First-principles data

GGA-PBEsol predicts that neutral antisite Al on the Sb sublattice in a sheet of aluminum antimonide (periodic cell with 36 atoms) has a work function φ of 4.1 eV.